We ran PBEsol on HSE06 geometries on Ga on Al's site next to Ti on Al's site in wurtzite AlN [P63mc] (charge 0, spin 1/2, about C1 symmetry, nucleus: Al with 4 N at 1.87 to 1.89 Å, 3.19 Å from the atom with the most spin) (remark: the isotropic part lacks core polarization) and found that its isotropic component of the aluminum-27 hyperfine interaction is 10.4 MHz and its ²⁷Al anisotropic hyperfine constant b (A∥ = a + 2b) is 0.82 MHz.